Computed values

At the N12 level, Sc2PC (R-3m, no. 166) (constrained to the Sc2PO lattice) shows a calculated band gap of 0.0 eV.